Calculated properties

orthorhombic Mg₂GeO₄ (Imma), under uniaxial strain of -1% in the [001] direction by rigid-ion Morse (force field) -> lowest optical-branch frequency at the BZ center (negative for an imaginary mode) 152.7 1/cm
SrAgO2 (P4/mmm), +0.8% uniaxial strain along [001] by SevenNet-l3i5 (machine-learned potential) -> lowest optical-branch frequency at the BZ center (negative for an imaginary mode) 85.34 1/cm
tetragonal ordered Sn₀.₅Ge₀.₅As (I4̄2d) by WC -> lowest optical-branch frequency at the BZ center (negative for an imaginary mode) 35.57 1/cm
orthorhombic Mg₅Y (Cmmm), strained +3.6% in shear between [001] and [100] by GGA-PBEsol -> lowest optical-branch frequency at the BZ center (negative for an imaginary mode) 137.1 1/cm
monoclinic Hg₂Zn₂Se₃Te (Cm), under biaxial strain of +1.2% in the (001) plane by r²SCAN -> lowest optical-branch frequency at the BZ center (negative for an imaginary mode) 22.23 1/cm
KSeO2H (P21/m) by r²SCAN -> lowest optical-branch frequency at the BZ center (negative for an imaginary mode) 52.07 1/cm, orientationally averaged electronic relative permittivity ε_r,∞ 2.778, n_∞ (orientational average) 1.667
full-Heusler Co₂FeAl, uniaxially strained by +1.5% along [111], zero transverse strain by EAM (force field) -> lowest optical-branch frequency at the BZ center (negative for an imaginary mode) 181.1 1/cm
trigonal CsRbTeF₆ (P3) by GGA-PBEsol -> lowest optical-branch frequency at the BZ center (negative for an imaginary mode) 39.45 1/cm, orientationally averaged electronic relative permittivity ε_r,∞ 2.478, n_∞ (orientational average) 1.574, extraordinary minus ordinary refractive index -0.054
Sr2CuAuO4 (P4/mmm) by MACE-MPA-0 (machine-learned potential) -> lowest optical-branch frequency at the BZ center (negative for an imaginary mode) 57.67 1/cm
Na2HgSiS4 (I-42m), -4.5% uniaxial strain along [110] by HISS -> lowest optical-branch frequency at the BZ center (negative for an imaginary mode) 44.86 1/cm
InGeS3 (C2/m), -1% biaxial strain in the (001) plane by r2SCAN+D3(BJ) -> lowest optical-branch frequency at the BZ center (negative for an imaginary mode) 33.02 1/cm
hexagonal Mn₃Ge (P6₃/mmc), under biaxial strain of -1.2% in the (112̄0) plane by r²SCAN -> lowest optical-branch frequency at the BZ center (negative for an imaginary mode) 117.7 1/cm
Rb2CdF2I2 (I4/mmm) by HSE -> lowest optical-branch frequency at the BZ center (negative for an imaginary mode) 35.65 1/cm
NbIr3 (P63/mmc) by PET-OMat-S (machine-learned potential) -> lowest optical-branch frequency at the BZ center (negative for an imaginary mode) 101.5 1/cm
hexagonal TiRhSn (P6₃/mmc) by GGA-PBEsol -> lowest optical-branch frequency at the BZ center (negative for an imaginary mode) 69.58 1/cm, ab-plane electron-phonon resistivity at 300 K 43.42 uOhm cm, phonon-limited resistivity along the c axis at 300 K 13.10 uOhm cm, electron-phonon mass enhancement parameter λ 0.487, electron MFP at 300 K 4.328 nm
rhombohedral PbWF₆ (R3̄) by SevenNet-0 (machine-learned potential) -> lowest optical-branch frequency at the BZ center (negative for an imaginary mode) 75.81 1/cm